Computed values

tetragonal beryllium selenide (BeSe) in P4/nmm (uniaxially strained by -1% along [100]) was studied in GFN1-xTB (tight binding), where its mean atomic volume equals 19 Å³/atom.

TaN in P-62m (at 4 GPa) was studied in PET-MAD-S 1.6 (machine-learned potential) (remark: without LO-TO splitting), where its highest phonon wavenumber at q = 0 (without LO–TO splitting) equals 730 cm⁻¹.

Within LDA, 1T-hafnium(IV) selenide (uniaxially strained by -0.8% along [1-100]) is found to have a mean atomic volume of 23 Å³/atom.

Within r2SCAN+rVV10, hexagonal ordered TiSe1.5Te0.5 in P-6m2 is found to have a volumetric mass density of 5.397 g/cc, an average nearest-neighbor distance ⟨dNN⟩ of 2.626 Å, a lattice parameter a of 3.547 Å, a c-axis lattice parameter of 25.99 Å and an average of the 6 shortest interatomic distances from the Ti site of 2.627 Å.

Within LDA+SOC, cubic ordered Ba0.25Sr0.75O in Pm-3m (ε_biax = -2% in the (001) plane) is found to have a ΔE vs. the undeformed cell of 9.932 meV per atom and a mean biaxial stress (tension positive) of -4.839 GPa.

CaLa2Cd3 in P4/mmm (on the lattice of CaLa2Zn3) was studied in PBEsol (remark: without LO-TO splitting), where its highest phonon wavenumber at q = 0 (without LO–TO splitting) equals 194 cm⁻¹.

Within PBEsol, orthorhombic NiV2 in Fmmm is found to have a transverse elastic wave velocity in the polycrystal of 3.164 km/s and a ΘD (elastic) of 463.3 K.

tetragonal LiPtTi4 in P4/mmm (ε_biax = -0.8% in the (110) plane) was studied in PET-OMat-S (machine-learned potential), where its mean atomic volume equals 17 Å³/atom.

Within r2SCAN, orthorhombic Ge3S2Se in Immm is found to have a calculated VBM–CBM gap of 0.0 eV.

Within PET-OMAD-S (machine-learned potential), rhombohedral AlIn2Sc2N5 in R3m (pressure: 2 GPa) is found to have a mean atomic volume of 11 Å³/atom.

ilmenite cadmium metastannate (ε_biax = +1.2% in the (10-10) plane) was studied in PBEsol, where its lowest ω_opt(Γ) (< 0 if imaginary) equals 99.11 cm⁻¹.

Within HSE06, MoPt3 in P63/mmc is found to have a mean atomic volume of 15 Å³/atom.

Within PET-MAD-S 1.6 (machine-learned potential), orthorhombic Al2Cu2Pt3Ag in Fmmm is found to have a polycrystalline shear modulus in the Voigt-Reuss-Hill approximation of 65.97 GPa, a Hill-averaged Young's modulus of 175.0 GPa, a highest phonon frequency at q = 0 for the cell used in the calculation of 282.2 cm⁻¹, an isotropic Poisson ratio (VRH) of 0.326, a vL (polycrystal) of 4.462 km/s and a transverse elastic wave velocity in the polycrystal of 2.265 km/s.

Within EAM (force field), PtFe2Pd in P4/mmm is found to have a mean atomic volume of 13 Å³/atom.

Within LDA, trigonal Sc3As2S in P-3m1 (remark: without LO-TO splitting) is found to have a highest phonon wavenumber at q = 0 (without LO–TO splitting) of 319 cm⁻¹.

Within r2SCAN, orthorhombic iridium monosilicide is found to have a compression modulus of 231 GPa.

hexagonal GaMo4C2As in P-6m2 was studied in LAK (remark: doubtful: it includes the strain energy of another functional's geometry), where its E_f equals -0.1 eV atom⁻¹.

Within r2SCAN, cubic YBa3 in Fm-3m is found to have a calculated VBM–CBM gap of 0.0 eV.

Zr2P2O in C2/m (-2% biaxial strain in the (100) plane) was studied in r2SCAN+SOC, where its N(E) within ~0.2 eV of EF equals 0.149 states/eV per atom, its ΔE vs. the undeformed cell equals 11.05 meV per atom and its mean biaxial stress (tension positive) equals -4.859 GPa.

Within r2SCAN, rhombohedral In4Sr2BaO9 in R32 (remark: without LO-TO splitting) is found to have a highest phonon wavenumber at q = 0 (without LO–TO splitting) of 674 cm⁻¹.

When unstrained RhAl (Pm-3m) is measured, the density is 8.1 g/cm³ (X-ray). B2 rhodium aluminide in Pm-3m (uniaxially strained by -1% along [110]) was studied in r2SCAN, where its volumetric mass density equals 8.204 g/cc, its average nearest-neighbor distance ⟨dNN⟩ equals 2.565 Å, its minimum first-shell distance around Rh equals 2.565 Å, its largest Rh–ligand distance in the first coordination shell equals 2.586 Å and its average transverse strain equals 0.283 %.

tetragonal PtMn2W in P4/mmm was studied in PBEsol, where its N(E) within ~0.2 eV of EF equals 0.779 states/eV per atom, its ⟨vF⟩ equals 3.804 10⁵ m/s, its spin polarization P close to the Fermi level equals -33.29 % and its largest local magnetic moment (spin contribution) equals 1.143 μ_B.

SrYIr4 in F-43m was studied in r2SCAN+SOC, where its mean atomic volume equals 19 Å³/atom.

Within PET-OMAD-S (machine-learned potential), rhombohedral Ga2In3As4P in R3m is found to have a compression modulus of 59 GPa.